Calculated properties

r2SCAN predicts that Zn$_{2}$ScAsO$_{6}$ in No. 15 has an electrons per atom (filled shells, As 4p) of 1.1, a band centre from the valence band top (filled shells, As 4p) of -5.41 eV, an electrons per atom (filled shells, O 2p) of 5.1 and a band centre from the valence band top (filled shells, O 2p) of -2.53 eV.